Computed values

Calculations on CsCuC₂ [P4/mmm] with HSE06 hybrid DFT yield a computed energy gap of 2.96 eV.